Relaxed structures from a DFT study of the reaction N2H4* → NH2NH* + H* on Mo(110) precovered with 5.3 Cl per nm²

They can include metastable forms and reference structures, such as a clean host or a free molecule. Learned potentials proposed many of the starting structures, and made any amorphous part.

A slab (Cl6Mo64), relaxed in rev-vdW-DF2 with the first 32 atoms held:
70
Lattice="10.9074 0 0 -3.6358 10.2836 0 0 0 22.5" pbc="T T F"
Mo 0 0 6
Mo 2.727 0 6
Mo 5.454 0 6
Mo 8.181 0 6
Mo -0.909 2.571 6
Mo 1.818 2.571 6
Mo 4.545 2.571 6
Mo 7.272 2.571 6
Mo -1.818 5.142 6
Mo 0.909 5.142 6
Mo 3.636 5.142 6
Mo 6.363 5.142 6
Mo -2.727 7.713 6
Mo 0 7.713 6
Mo 2.727 7.713 6
Mo 5.454 7.713 6
Mo 0.909 1.285 8.226
Mo 3.636 1.285 8.226
Mo 6.363 1.285 8.226
Mo 9.089 1.285 8.226
Mo 0 3.856 8.226
Mo 2.727 3.856 8.226
Mo 5.454 3.856 8.226
Mo 8.181 3.856 8.226
Mo -0.909 6.427 8.226
Mo 1.818 6.427 8.226
Mo 4.545 6.427 8.226
Mo 7.272 6.427 8.226
Mo -1.818 8.998 8.226
Mo 0.909 8.998 8.226
Mo 3.636 8.998 8.226
Mo 6.363 8.998 8.226
Mo 5.476 0.008 10.42
Mo 8.199 0.009 10.448
Mo 7.283 2.555 10.411
Mo 5.448 7.717 10.443
Mo 2.728 0.002 10.473
Mo -0.896 2.552 10.491
Mo 1.81 2.572 10.474
Mo 4.53 2.585 10.472
Mo 0.907 5.13 10.46
Mo 6.355 5.149 10.486
Mo 9.092 5.129 10.466
Mo 3.651 5.157 10.485
Mo -2.716 7.694 10.488
Mo 0.012 7.706 10.469
Mo 2.737 7.712 10.465
Mo 7.272 10.273 10.467
Mo 3.682 1.243 12.564
Mo 6.371 1.248 12.598
Mo 8.974 1.365 12.62
Mo 5.545 3.736 12.56
Mo 8.227 3.83 12.648
Mo 0.006 3.894 12.605
Mo 1.814 6.436 12.598
Mo 7.164 6.523 12.623
Mo -1.84 9.043 12.62
Mo 0.877 9.02 12.63
Mo 3.572 8.991 12.569
Mo 6.429 8.97 12.634
Mo 0.991 1.216 12.724
Mo 2.72 3.866 12.698
Mo -0.825 6.366 12.733
Mo 4.576 6.401 12.749
Cl 8.366 5.496 14.545
Cl 10.135 0.338 14.555
Cl 1.194 3.046 14.59
Cl 4.413 4.524 14.565
Cl 3.175 7.49 14.563
Cl -0.543 8.217 14.576
